DFT results

rhombohedral Ni2O6TaY in No. 146, on the lattice of ScNi2TaO6
functional: TASK
largest local magnetic moment (spin contribution): 1.602 μ_B

monoclinic NbO4Tl in No. 13
functional: revTPSS
remark: doubtful: it includes the strain energy of another functional's geometry
formation energy: -1.7 eV per atom

orthorhombic BrH3Pb in No. 36, at 7.5 GPa
functional: DD-r2SCANH
calculated direct band gap: 4.378 eV

Ru2NiSn3 in Cmmm, on the lattice of Fe2NiSn3
functional: HSE06
density of states N(E) averaged over approximately EF ± 0.2 eV: 0.312 states/eV per atom
largest local magnetic moment (spin contribution): 0.944 μ_B